- spinel magnesium orthogermanate: the study of doping limits (r²SCAN, against HSE06's band edges) p-type doping limit above the valence-band top 1.38 eV, n-type doping limit below the conduction-band bottom 0.12 eV